Calculated properties

Compound & Space group & Case & Method & Remark & Result \\
\hline
trigonal Cd$_{3}$Hg$_{2}$Zn$_{3}$S$_{8}$ & P3m1 & - & Stillinger-Weber (force field) & - & elastic constant C44 29.34 GPa; Poisson's ratio (Hill average) 0.307; longitudinal speed of sound in a polycrystal 4.792 km/s; transverse speed of sound in a polycrystal 2.529 km/s; elastic Debye temperature 296.6 K \\
tetragonal Co$_{2}$Cu$_{2}$Al$_{3}$ & I4mm & - & PET-OMat-S (machine-learned potential) & - & elastic constant C44 112.6 GPa; Poisson's ratio (Hill average) 0.322; longitudinal speed of sound in a polycrystal 5.937 km/s; transverse speed of sound in a polycrystal 3.040 km/s; elastic Debye temperature 440.1 K \\
MgCd2Sn2Se5 & R-3m & - & SevenNet-l3i5 (machine-learned potential) & - & elastic constant C44 25.26 GPa; Poisson's ratio (Hill average) 0.324; longitudinal speed of sound in a polycrystal 3.832 km/s; transverse speed of sound in a polycrystal 1.955 km/s; elastic Debye temperature 223.7 K \\
tetragonal Hg$_{2}$CdSTe$_{2}$ & I$\bar{4}$m2 & - & Stillinger-Weber (force field) & - & elastic constant C44 22.51 GPa; Poisson's ratio (Hill average) 0.334; longitudinal speed of sound in a polycrystal 3.194 km/s; transverse speed of sound in a polycrystal 1.596 km/s; elastic Debye temperature 170.3 K \\
tetragonal CaPtPdGe$_{2}$ & I$\bar{4}$m2 & - & PET-OMat-S (machine-learned potential) & - & elastic constant C44 28.49 GPa; Poisson's ratio (Hill average) 0.404; longitudinal speed of sound in a polycrystal 3.666 km/s; transverse speed of sound in a polycrystal 1.474 km/s; elastic Debye temperature 185.1 K \\
rhombohedral Rh$_{3}$Al$_{4}$ & R$\bar{3}$m & - & SevenNet-l3i5 (machine-learned potential) & - & elastic constant C44 28.66 GPa; Poisson's ratio (Hill average) 0.378; longitudinal speed of sound in a polycrystal 5.697 km/s; transverse speed of sound in a polycrystal 2.525 km/s; elastic Debye temperature 344.0 K \\
hexagonal Sr$_{5}$Ga$_{5}$Pb & P$\bar{6}$m2 & - & PET-MAD-S 1.6 (machine-learned potential) & - & elastic constant C44 24.51 GPa; Poisson's ratio (Hill average) 0.236; longitudinal speed of sound in a polycrystal 3.579 km/s; transverse speed of sound in a polycrystal 2.103 km/s; elastic Debye temperature 228.9 K \\
rhombohedral CoCu$_{3}$Al$_{3}$ & R3m & - & EAM (force field) & doubtful: it relaxed to a cell whose proportions differ from the given one's by over 8% & elastic constant C44 24.95 GPa; Poisson's ratio (Hill average) 0.360; longitudinal speed of sound in a polycrystal 4.750 km/s; transverse speed of sound in a polycrystal 2.224 km/s; elastic Debye temperature 310.3 K \\
tetragonal TaAu$_{5}$ & P4/mmm & - & PET-OMat-S (machine-learned potential) & - & elastic constant C44 21.85 GPa; Poisson's ratio (Hill average) 0.430; longitudinal speed of sound in a polycrystal 3.077 km/s; transverse speed of sound in a polycrystal 1.081 km/s; elastic Debye temperature 139.8 K \\
hexagonal La$_{2}$AuHgSi$_{2}$ & P$\bar{6}$m2 & - & SevenNet-0 (machine-learned potential) & - & elastic constant C44 21.81 GPa; Poisson's ratio (Hill average) 0.377; longitudinal speed of sound in a polycrystal 3.460 km/s; transverse speed of sound in a polycrystal 1.537 km/s; elastic Debye temperature 177.6 K \\
tetragonal BaZrN$_{2}$ & I$\bar{4}$2d & - & PET-MAD-S 1.6 (machine-learned potential) & - & elastic constant C44 38.40 GPa; Poisson's ratio (Hill average) 0.363; longitudinal speed of sound in a polycrystal 4.689 km/s; transverse speed of sound in a polycrystal 2.177 km/s; elastic Debye temperature 271.9 K \\
rhombohedral CsRb$_{3}$Gd$_{4}$Te$_{8}$ & R$\bar{3}$m & - & MACE-MPA-0 (machine-learned potential) & - & elastic constant C44 14.64 GPa; Poisson's ratio (Hill average) 0.259; longitudinal speed of sound in a polycrystal 2.851 km/s; transverse speed of sound in a polycrystal 1.626 km/s; elastic Debye temperature 157.7 K \\
tetragonal Ge$_{4}$SSe$_{3}$ & P4/mmm & - & PBEsol & - & elastic constant C44 32.09 GPa; Poisson's ratio (Hill average) 0.205; longitudinal speed of sound in a polycrystal 4.924 km/s; transverse speed of sound in a polycrystal 2.998 km/s; elastic Debye temperature 357.8 K \\
Cu2CoTiSe4 & I-42m & - & PET-OMat-S (machine-learned potential) & - & elastic constant C44 15.37 GPa; Poisson's ratio (Hill average) 0.415; longitudinal speed of sound in a polycrystal 4.034 km/s; transverse speed of sound in a polycrystal 1.534 km/s; elastic Debye temperature 184.9 K \\
rhombohedral Mg$_{2}$Cd$_{5}$Se$_{2}$Te$_{5}$ & R3m & - & PET-OMat-S (machine-learned potential) & - & elastic constant C44 12.19 GPa; Poisson's ratio (Hill average) 0.333; longitudinal speed of sound in a polycrystal 3.335 km/s; transverse speed of sound in a polycrystal 1.670 km/s; elastic Debye temperature 172.7 K \\
trigonal Zr$_{3}$TiC$_{2}$In$_{2}$ & P3m1 & - & PET-MAD-S 1.6 (machine-learned potential) & - & elastic constant C44 67.77 GPa; Poisson's ratio (Hill average) 0.202; longitudinal speed of sound in a polycrystal 5.491 km/s; transverse speed of sound in a polycrystal 3.356 km/s; elastic Debye temperature 424.1 K \\
MoRu4Al3 & P4/mmm & - & PET-OMAD-S (machine-learned potential) & - & elastic constant C44 111.3 GPa; Poisson's ratio (Hill average) 0.283; longitudinal speed of sound in a polycrystal 6.522 km/s; transverse speed of sound in a polycrystal 3.590 km/s; elastic Debye temperature 500.5 K \\
tetragonal MgPd$_{6}$In & P4/mmm & - & PET-OMAD-S (machine-learned potential) & - & elastic constant C44 75.33 GPa; Poisson's ratio (Hill average) 0.377; longitudinal speed of sound in a polycrystal 4.396 km/s; transverse speed of sound in a polycrystal 1.954 km/s; elastic Debye temperature 264.6 K \\
rhombohedral HfInS$_{2}$ & R$\bar{3}$m & - & MACE-MPA-0 (machine-learned potential) & - & elastic constant C44 3.82 GPa; Poisson's ratio (Hill average) 0.231 \\
tetragonal Fe$_{2}$Ni$_{9}$Pb & P4/mmm & using the Fe$_{2}$Ni$_{9}$Ge cell parameters & MACE-MPA-0 (machine-learned potential) & - & elastic constant C44 124.8 GPa; Poisson's ratio (Hill average) 0.327; longitudinal speed of sound in a polycrystal 6.148 km/s; transverse speed of sound in a polycrystal 3.115 km/s; elastic Debye temperature 463.9 K \\
tetragonal Pb$_{4}$SSe$_{2}$Te & P4/mmm & - & SG4 & - & elastic constant C44 14.51 GPa; Poisson's ratio (Hill average) 0.275; longitudinal speed of sound in a polycrystal 3.282 km/s; transverse speed of sound in a polycrystal 1.829 km/s; elastic Debye temperature 197.8 K \\
trigonal Ga$_{2}$Al$_{2}$SbAs$_{3}$ & P3m1 & - & MACE-MPA-0 (machine-learned potential) & - & elastic constant C44 24.72 GPa; Poisson's ratio (Hill average) 0.301; Vickers hardness (empirical estimate) 4.372 GPa; longitudinal speed of sound in a polycrystal 4.770 km/s; transverse speed of sound in a polycrystal 2.545 km/s; elastic Debye temperature 289.2 K \\
rhombohedral molybdenum triboride & R$\bar{3}$m & - & SevenNet-0 (machine-learned potential) & - & elastic constant C44 104.0 GPa; Poisson's ratio (Hill average) 0.323; longitudinal speed of sound in a polycrystal 8.542 km/s; transverse speed of sound in a polycrystal 4.364 km/s; elastic Debye temperature 693.5 K \\
Mg2CdBN3 & P63/mmc & - & AM05 & - & elastic constant C44 18.32 GPa; Poisson's ratio (Hill average) 0.373; longitudinal speed of sound in a polycrystal 5.981 km/s; transverse speed of sound in a polycrystal 2.694 km/s; elastic Debye temperature 376.4 K \\